r2SCAN+rVV10 gives tetragonal NaFrPo [P4/nmm, #129] a basal-plane hole effective mass of 1.0 m_0 and a hole effective mass along [001] of 3.0 m_0. r2SCAN+U gives orthorhombic CoPO4 [Pna21, #33] a hole effective mass along [001] of 7.3 m_0, an effective mass of holes in the a direction of 10 m_0 and an effective mass of holes in the b direction of 12 m_0. DFT-r2SCAN gives orthorhombic Fe3Sr2O3S2 [Pbam, #55] an effective mass of holes in the a direction of 18 m_0, a hole effective mass along [001] of 19 m_0 and an effective mass of holes in the b direction of 39 m_0. DFT-r2SCAN gives tetragonal Cu2SrSiS4 [I-42m, #121] a basal-plane hole effective mass of 0.85 m_0 and a hole effective mass along [001] of 0.78 m_0. r2SCAN+U+rVV10 predicts that tetragonal MnNa4Cl6F [I-4m2, #119] has a basal-plane hole effective mass of 28 m_0. r2SCAN+rVV10 predicts that monoclinic Cu2RbBrCl2 [P21/m, #11] has a hole effective mass along [001] of 4.5 m_0 and an effective mass of holes in the b direction of 19 m_0. r2SCAN+rVV10 predicts that monoclinic ZrIn2Br2Cl4 [C2/m, #12] has an effective mass of holes in the b direction of 0.60 m_0, a hole effective mass at 13 degrees from the crystallographic c direction of 0.93 m_0 and a hole eff. mass (13° from bc-plane normal) of 1.4 m_0. r2SCAN+rVV10 predicts that MgInSb [Pnma] has an effective mass of holes in the b direction of 0.11 m_0, an effective mass of holes in the a direction of 0.92 m_0 and a hole effective mass along [001] of 0.96 m_0. r2SCAN+rVV10 gives triclinic C18H16F4N2 [P-1, #2] a m_h at 15° to the (001) plane normal of 2.6 m_0, a m_h* (19° from a) of 9.4 m_0 and a hole effective mass at 20° from [110] of 24 m_0. DFT-r2SCAN gives Cu2SiS3 [Imm2] an effective mass of holes in the a direction of 0.41 m_0, a hole effective mass along [001] of 1.6 m_0 and an effective mass of holes in the b direction of 12 m_0. r2SCAN+U+rVV10 gives monoclinic FeSrTlCl5 [C2/c, #15] an effective mass of holes in the b direction of 4.4 m_0, a hole eff. mass (5° from bc-plane normal) of 4.7 m_0 and a hole effective mass at 5 degrees from the crystallographic c direction of 12 m_0. r2SCAN+rVV10 predicts that monoclinic Np2BiRb3Te6 [C2/m, #12] has an effective mass of holes in the b direction of 6.3 m_0, an effective mass of holes in the a direction of 12 m_0 and a hole effective mass perpendicular to the ab plane of 34 m_0. r2SCAN+rVV10 predicts that tetragonal AmCs2Cl4 [I4/mmm, #139] has a basal-plane hole effective mass of 2.0 m_0. r2SCAN+U gives Ca2CoSbO6 [P21/c] a m_h at 4° to the (001) plane normal of 1.1 m_0, an effective mass of holes in the b direction of 2.1 m_0 and a m_h* (4° from a) of 2.2 m_0. DFT-r2SCAN gives orthorhombic SrGe6N8 [Imm2, #44] an effective mass of holes in the a direction of 0.72 m_0, a hole effective mass along [001] of 4.7 m_0 and an effective mass of holes in the b direction of 8.3 m_0. r2SCAN+U gives CuMn2(AsO4)2 [P-1] a hole eff. mass (9° from bc-plane normal) of 4.3 m_0 and a hole effective mass at 8° from the b axis of 14 m_0.